DFT results

[DFT-r2SCAN] interstitial H in the near-interface region of the Al2O3/As-terminated GaAs(001) system, 4.4 Å into the amorphous Al2O3 from interface 1, the upper As-terminated (001) face of GaAs against Al2O3, bonded to 1 O at charge +1, bonded to 1 Al at charge -1 (remark: one site in one model; one charge is only metastable; its depth differs with its charge; the same calculation in HSE06 missed its lab check): energy of the +1/-1 transition level relative to the valence-band edge of GaAs = -0.11 eV